Simulation summary

gaseous MnCp(CO)(NH3), name: ammine(carbonyl)(cyclopentadienyl)manganese / G0W0@ωB97X-D3(BJ)//ωB97X-D3(BJ) (remark: not checked against measurements; a ground state's spin is unsure) / binding energy of occupied level 7 (counted from the highest, with levels of like energy grouped): 8.7 eV / binding energy of occupied level 8 (counted from the highest, with levels of like energy grouped): 9.2 eV / binding energy of occupied level 9 (counted from the highest, with levels of like energy grouped): 12.5 eV / binding energy of occupied level 10 (counted from the highest, with levels of like energy grouped): 12.7 eV / binding energy of occupied level 11 (counted from the highest, with levels of like energy grouped): 12.9 eV / binding energy of occupied level 12 (counted from the highest, with levels of like energy grouped): 13.5 eV
gaseous Ru(O2CH)3, name: tris(formato)ruthenium / G0W0@ωB97X-D3(BJ)//ωB97X-D3(BJ) (remark: not checked against measurements) / binding energy of occupied level 7 (counted from the highest, with levels of like energy grouped): 12.4 eV / binding energy of occupied level 8 (counted from the highest, with levels of like energy grouped): 12.7 eV / binding energy of occupied level 9 (counted from the highest, with levels of like energy grouped): 13.2 eV / binding energy of occupied level 10 (counted from the highest, with levels of like energy grouped): 13.5 eV / binding energy of occupied level 11 (counted from the highest, with levels of like energy grouped): 15.4 eV / binding energy of occupied level 12 (counted from the highest, with levels of like energy grouped): 16.0 eV